HfO2 (amorphous, 6.7 surface F per nm²), reaction [C4H9S]* + MoO2Cl2 → Cl* + [C4H9S]MoO2Cl at a full inhibitor layer of butanethiol (bound by BuSH + F* → C4H9S* + HF; 4.2 per nm²), less one molecule per cell,, 1.19 nm² surface unit cell, gas-phase pressure of 10 Pa; transition-state theory on HSE06-D3(BJ)//r²SCAN+rVV10 (remark: not checked against measurements; from a constrained structure, not a true saddle; one patch of a glass that a learned potential made; the slab has a lower form; the true top may be higher; with estimated vibrations); Arrhenius activation energy Ea with the adsorbed state as initial state, T = 400 °C 0.71 eV; log10[k(400 °C)/s⁻¹] for the adsorbed precursor state reacting 7.9; log10 of the reaction probability at 400 °C -2.4